First-principles data

With r2SCAN, we obtain for Al$_2$Pd$_8$Ti in C2/m a nearest-neighbour bond length d(Pd–Al) of 2.49 Å and a nearest-neighbour bond length d(Ti–Pd) of 2.58 Å. Calculations on NiMgY$_2$O$_6$ in P2$_1$/c with r²SCAN+U yield a nearest-neighbour bond length d(Ni–O) of 1.87 Å, a nearest-neighbour bond length d(Mg–O) of 2.02 Å and a nearest-neighbour bond length d(Y–O) of 2.25 Å. Calculations on Y$_4$CSeS$_2$ in P2/m with r2SCAN yield a nearest-neighbour bond length d(Y–C) of 2.52 Å, a nearest-neighbour bond length d(Y–S) of 2.71 Å and a nearest-neighbour bond length d(Y–Se) of 2.81 Å. With r²SCAN+rVV10, we obtain for C$_{10}$H$_{12}$N$_4$O$_5$ in P$\bar{1}$ a nearest-neighbour bond length d(H–O) of 0.97 Å, a nearest-neighbour bond length d(H–N) of 1.04 Å, a nearest-neighbour bond length d(C–H) of 1.07 Å, a nearest-neighbour bond length d(C–O) of 1.25 Å and a nearest-neighbour bond length d(C–N) of 1.33 Å. Calculations on RbTlSn2Br6 in C2/c with r²SCAN+rVV10 yield a nearest-neighbour bond length d(Sn–Br) of 2.67 Å, a nearest-neighbour bond length d(Tl–Br) of 3.30 Å and a nearest-neighbour bond length d(Rb–Br) of 3.40 Å. Calculations on Al$_5$Co in Pmma with r2SCAN yield a nearest-neighbour bond length d(Co–Al) of 2.34 Å. Calculations on In$_2$Ag$_3$Ca$_2$ in C2/m with r2SCAN yield a nearest-neighbour bond length d(Ag–In) of 2.83 Å, a d$_{NN}$(Ag–Ag) of 2.84 Å and a nearest-neighbour bond length d(Ca–Ag) of 3.18 Å. Calculations on RuGe in Pm-3m with r2SCAN yield a nearest-neighbour bond length d(Ru–Ge) of 2.61 Å. Calculations on Ba$_4$GeBr$_3$ in P2/c with r²SCAN+rVV10 yield a nearest-neighbour bond length d(Ba–Ge) of 3.14 Å and a nearest-neighbour bond length d(Ba–Br) of 3.31 Å. With r2SCAN, we obtain for HfMnLi$_2$S$_4$ in P2/m a nearest-neighbour bond length d(Hf–S) of 2.53 Å, a nearest-neighbour bond length d(Mn–S) of 2.57 Å and a nearest-neighbour bond length d(Li–S) of 2.59 Å. Calculations on Bi$_2$MgCa in I4/mmm with r²SCAN+rVV10 yield a nearest-neighbour bond length d(Mg–Bi) of 2.97 Å, a d$_{NN}$(Bi–Bi) of 3.21 Å and a nearest-neighbour bond length d(Ca–Bi) of 3.39 Å. With r²SCAN+U, we obtain for natrochalcite-type Mo$_2$Co$_2$NaO$_{10}$H$_3$ a nearest-neighbour bond length d(O–H) of 0.98 Å, a nearest-neighbour bond length d(Mo–O) of 1.73 Å, a nearest-neighbour bond length d(Co–O) of 2.09 Å and a nearest-neighbour bond length d(Na–O) of 2.44 Å. Calculations on La6Ag3Au in P21/m with r2SCAN yield a nearest-neighbour bond length d(La–Ag) of 3.01 Å and a nearest-neighbour bond length d(La–Au) of 3.07 Å. With r2SCAN, we obtain for InZnAu in F$\bar{4}$3m a nearest-neighbour bond length d(Au–In) of 2.73 Å and a nearest-neighbour bond length d(Au–Zn) of 2.73 Å. Calculations on In$_3$CuLa$_2$ in Pmm2 with r2SCAN yield a nearest-neighbour bond length d(Cu–In) of 2.69 Å, a d$_{NN}$(In–In) of 2.87 Å, a nearest-neighbour bond length d(La–In) of 3.28 Å and a nearest-neighbour bond length d(La–Cu) of 3.32 Å. With r2SCAN, we obtain for copper diselenite (CuSe$_2$O$_5$) in Pbcn a nearest-neighbour bond length d(Se–O) of 1.66 Å and a nearest-neighbour bond length d(Cu–O) of 1.95 Å. With r2SCAN, we obtain for Au$_2$AgPd$_4$ in P1 a nearest-neighbour bond length d(Pd–Au) of 2.78 Å, a nearest-neighbour bond length d(Pd–Ag) of 2.79 Å, a d$_{NN}$(Pd–Pd) of 2.79 Å and a d$_{NN}$(Au–Au) of 2.82 Å. Calculations on RhNiTi$_4$ in P4/mmm with r2SCAN yield a nearest-neighbour bond length d(Ti–Ni) of 2.61 Å and a nearest-neighbour bond length d(Ti–Rh) of 2.67 Å. With r2SCAN, we obtain for LuKO$_2$ in R$\bar{3}$m a nearest-neighbour bond length d(Lu–O) of 2.26 Å and a nearest-neighbour bond length d(K–O) of 2.76 Å. With r2SCAN, we obtain for In$_4$MgSc$_2$Y in R$\bar{3}$m a nearest-neighbour bond length d(Sc–In) of 3.05 Å, a nearest-neighbour bond length d(Mg–In) of 3.10 Å and a nearest-neighbour bond length d(Y–In) of 3.14 Å. Calculations on AgPtPd$_6$ in P4/mmm with r2SCAN yield a d$_{NN}$(Pd–Pd) of 2.76 Å, a nearest-neighbour bond length d(Pd–Pt) of 2.76 Å and a nearest-neighbour bond length d(Pd–Ag) of 2.78 Å. Calculations on CuPdRhZr in F$\bar{4}$3m with r2SCAN yield a nearest-neighbour bond length d(Rh–Cu) of 2.71 Å, a nearest-neighbour bond length d(Zr–Pd) of 2.71 Å and a nearest-neighbour bond length d(Zr–Rh) of 2.71 Å. With r²SCAN+rVV10, we obtain for Rb3Dy2TmTe6 in C2/m a nearest-neighbour bond length d(Tm–Te) of 3.06 Å, a nearest-neighbour bond length d(Dy–Te) of 3.09 Å and a nearest-neighbour bond length d(Rb–Te) of 3.60 Å. Calculations on Sr$_2$P$_2$TeO$_9$ in P$\bar{1}$ with r2SCAN yield a nearest-neighbour bond length d(P–O) of 1.51 Å, a nearest-neighbour bond length d(Te–O) of 1.94 Å and a nearest-neighbour bond length d(Sr–O) of 2.53 Å.